DFT results

GeLi$_{2}$MgTe$_{4}$ (space group I$\bar{4}$, tetragonal) by DFT-PBEsol -> elastic constant C13 23.89 GPa, elastic constant C33 33.72 GPa, elastic constant C44 12.80 GPa, Poisson's ratio (Hill average) 0.351, longitudinal speed of sound in a polycrystal 3.016 km/s, transverse speed of sound in a polycrystal 1.443 km/s
Fe$_{2}$Mn$_{2}$Ni$_{3}$Pt (space group I4mm, tetragonal) by DFT-PBEsol -> elastic constant C13 162.1 GPa, elastic constant C33 348.8 GPa, elastic constant C44 150.2 GPa, largest spin moment on one atom 2.593 μB, Poisson's ratio (Hill average) 0.268, longitudinal speed of sound in a polycrystal 5.732 km/s
CoNRhSr$_{2}$ (space group P4/mmm, tetragonal) by DFT-r2SCAN -> elastic constant C13 32.62 GPa, elastic constant C33 279.7 GPa, elastic constant C44 24.56 GPa, largest spin moment on one atom 1.921 μB, Poisson's ratio (Hill average) 0.277, longitudinal speed of sound in a polycrystal 4.649 km/s
F$_{6}$Mg$_{2}$Pb (space group P$\bar{3}$1m, trigonal) by DFT (LDA) -> elastic constant C13 66.76 GPa, elastic constant C33 95.77 GPa, elastic constant C44 47.00 GPa, Poisson's ratio (Hill average) 0.330, longitudinal speed of sound in a polycrystal 4.967 km/s, transverse speed of sound in a polycrystal 2.505 km/s
IrPt (space group I4$_{1}$/amd, tetragonal) by vdW-DF2 -> elastic constant C13 166.0 GPa, elastic constant C33 306.8 GPa, elastic constant C44 102.4 GPa, Poisson's ratio (Hill average) 0.320, longitudinal speed of sound in a polycrystal 4.119 km/s, transverse speed of sound in a polycrystal 2.121 km/s
Co$_{4}$Ta$_{5}$W (space group P4/mmm, tetragonal), cell parameters taken from Ta$_{5}$WMo$_{4}$ by DFT-r2SCAN -> elastic constant C13 91.79 GPa, elastic constant C33 215.1 GPa, elastic constant C44 53.50 GPa, largest spin moment on one atom 1.785 μB, Poisson's ratio (Hill average) 0.317, longitudinal speed of sound in a polycrystal 4.034 km/s
kotulskite (palladium monotelluride) (space group P6$_{3}$/mmc, hexagonal) by DFT-PBEsol -> elastic constant C13 86.08 GPa, elastic constant C33 174.2 GPa, elastic constant C44 21.27 GPa, Poisson's ratio (Hill average) 0.405, longitudinal speed of sound in a polycrystal 4.011 km/s, transverse speed of sound in a polycrystal 1.603 km/s
KInCl3 (space group R-3) by DFT-PBEsol -> elastic constant C13 14.01 GPa, elastic constant C33 20.51 GPa, elastic constant C44 6.60 GPa, Poisson's ratio (Hill average) 0.363, longitudinal speed of sound in a polycrystal 3.067 km/s, transverse speed of sound in a polycrystal 1.423 km/s
CdPd$_{2}$Pt (space group P4/mmm, tetragonal) by DFT-PBEsol -> elastic constant C13 174.6 GPa, elastic constant C33 216.6 GPa, elastic constant C44 80.91 GPa, Poisson's ratio (Hill average) 0.382, longitudinal speed of sound in a polycrystal 4.242 km/s, transverse speed of sound in a polycrystal 1.856 km/s
F$_{6}$GeMo (space group R$\bar{3}$, rhombohedral) by DFT-PBEsol -> elastic constant C13 10.95 GPa, elastic constant C33 32.70 GPa, elastic constant C44 21.39 GPa, largest spin moment on one atom 1.245 μB, Poisson's ratio (Hill average) 0.080, longitudinal speed of sound in a polycrystal 2.588 km/s
Al$_{3}$CuP$_{2}$Te$_{2}$ (space group P$\bar{4}$m2, tetragonal) by PBEsol+U+SOC -> elastic constant C13 54.44 GPa, elastic constant C33 96.30 GPa, elastic constant C44 39.77 GPa, Poisson's ratio (Hill average) 0.300, longitudinal speed of sound in a polycrystal 5.256 km/s, transverse speed of sound in a polycrystal 2.809 km/s
AgAlLiS$_{4}$Sc (space group I$\bar{4}$, tetragonal) by DFT-PBEsol -> elastic constant C13 46.24 GPa, elastic constant C33 64.18 GPa, elastic constant C44 15.93 GPa, Poisson's ratio (Hill average) 0.384, longitudinal speed of sound in a polycrystal 4.805 km/s, transverse speed of sound in a polycrystal 2.087 km/s
AlCuO$_{4}$Si (space group I$\bar{4}$, tetragonal) by DFT-PBEsol -> elastic constant C13 89.50 GPa, elastic constant C33 153.7 GPa, elastic constant C44 50.76 GPa, Poisson's ratio (Hill average) 0.328, longitudinal speed of sound in a polycrystal 6.298 km/s, transverse speed of sound in a polycrystal 3.188 km/s
LiYbTe2 (space group R-3m) by BEEF-vdW -> elastic constant C13 17.68 GPa, elastic constant C33 55.85 GPa, elastic constant C44 16.02 GPa, Poisson's ratio (Hill average) 0.247, longitudinal speed of sound in a polycrystal 3.127 km/s, transverse speed of sound in a polycrystal 1.812 km/s
Ac$_{2}$F$_{2}$SeTe (space group P$\bar{3}$m1, trigonal) by DFT-PBEsol -> elastic constant C13 42.45 GPa, elastic constant C33 104.1 GPa, elastic constant C44 43.72 GPa, Poisson's ratio (Hill average) 0.268, longitudinal speed of sound in a polycrystal 4.024 km/s, transverse speed of sound in a polycrystal 2.265 km/s
LaBiCu2O4 (space group P-3m1) by DFT-r2SCAN -> elastic constant C13 87.29 GPa, elastic constant C33 203.9 GPa, elastic constant C44 8.75 GPa, Poisson's ratio (Hill average) 0.402, longitudinal speed of sound in a polycrystal 4.719 km/s, transverse speed of sound in a polycrystal 1.910 km/s
NiPt$_{2}$Sn (space group P4/mmm, tetragonal) by DFT-PBEsol -> elastic constant C13 169.3 GPa, elastic constant C33 310.6 GPa, elastic constant C44 81.67 GPa, Poisson's ratio (Hill average) 0.333, longitudinal speed of sound in a polycrystal 4.546 km/s, transverse speed of sound in a polycrystal 2.273 km/s
MgZnSe2 (space group P4/mmm) by BEEF-vdW -> elastic constant C13 39.53 GPa, elastic constant C33 102.4 GPa, elastic constant C44 37.55 GPa, Poisson's ratio (Hill average) 0.256, longitudinal speed of sound in a polycrystal 4.641 km/s, transverse speed of sound in a polycrystal 2.659 km/s
Zn4SSe2Te (space group P-4m2) by DFT-PBEsol -> elastic constant C13 52.37 GPa, elastic constant C33 86.29 GPa, elastic constant C44 37.89 GPa, Poisson's ratio (Hill average) 0.308, longitudinal speed of sound in a polycrystal 4.411 km/s, transverse speed of sound in a polycrystal 2.324 km/s
InSnO3 (space group P-31m) by DFT-PBEsol -> elastic constant C13 56.05 GPa, elastic constant C33 111.7 GPa, elastic constant C44 16.02 GPa, Poisson's ratio (Hill average) 0.351, longitudinal speed of sound in a polycrystal 4.773 km/s, transverse speed of sound in a polycrystal 2.286 km/s
RbSe$_{2}$Yb (space group P6$_{3}$/mmc, hexagonal) by DFT-PBEsol -> elastic constant C13 23.17 GPa, elastic constant C33 75.00 GPa, elastic constant C44 25.11 GPa, Poisson's ratio (Hill average) 0.244, longitudinal speed of sound in a polycrystal 3.509 km/s, transverse speed of sound in a polycrystal 2.041 km/s
Ag$_{3}$SSe$_{3}$V (space group R3m, rhombohedral) by DFT-r2SCAN -> elastic constant C13 19.50 GPa, elastic constant C33 33.62 GPa, elastic constant C44 12.16 GPa, Poisson's ratio (Hill average) 0.334, longitudinal speed of sound in a polycrystal 2.686 km/s, transverse speed of sound in a polycrystal 1.341 km/s
BrNiO$_{3}$Sr$_{2}$ (space group P4/nmm, tetragonal) by DFT-r2SCAN -> elastic constant C13 17.71 GPa, elastic constant C33 28.62 GPa, elastic constant C44 18.05 GPa, largest spin moment on one atom 0.938 μB, Poisson's ratio (Hill average) 0.204, longitudinal speed of sound in a polycrystal 3.925 km/s
HfS (hafnium monosulfide) (space group P6$_{3}$/mmc, hexagonal) by DFT-HSE06 -> elastic constant C13 94.45 GPa, elastic constant C33 320.2 GPa, elastic constant C44 171.5 GPa, Poisson's ratio (Hill average) 0.215, longitudinal speed of sound in a polycrystal 5.474 km/s, transverse speed of sound in a polycrystal 3.296 km/s